DFT results

At the r²SCAN level, Ni₃Pt₃Ti₂ in Pmmm ([010] axis strained uniaxially by -0.5%) shows a lattice parameter along the a axis of 3.723 Å, a b-axis lattice constant of 3.777 Å, a lattice parameter c of 7.575 Å, a density of 13.36 g/cm³, a mean distance to the closest neighbouring atom of 2.619 Å and a shortest center-to-vertex distance in the Pt coordination polyhedron of 2.605 Å. At the r2SCAN-L level, LaSr₅ in P4/mmm shows a calculated VBM–CBM gap of 0.00 eV. At the MACE-MPA-0 (machine-learned potential) level, B13P2 in R-3m shows a volume per atom of 8.9 Å³ per atom. According to mBEEF, Al₂AuSrGe in I4mm (under 1 GPa pressure) has a volume per atom of 20.5 Å³ per atom. At the r2SCAN+D3(BJ)-ATM level, Mg2Cd2TeSe3 in Fmm2 (remark: doubtful: it includes the strain energy of another functional's geometry) shows a configurational energy (C2 ordering taken as zero) of 0.817 meV per atom. At the HSE06 level, Zn₂Cd₃MgSe₆ in Cm (under biaxial strain of -1% in the (001) plane) shows a calculated VBM–CBM gap of 1.97 eV. According to v2-sregTM, ScYO₃ in Pnma has a strong-absorption onset (α = 10 μm⁻¹) of 5.064 eV, a reflectance at 589 nm of 14.11 %, an index of refraction at 589 nm of 2.203, an extinction coefficient at 589 nm of 0.000, an index of refraction at 193 nm of 2.655 and an extinction coefficient at 193 nm of 1.222. At the OFR2 level, Pd₃Ni₂Co in R32 shows a calculated VBM–CBM gap of 0.00 eV.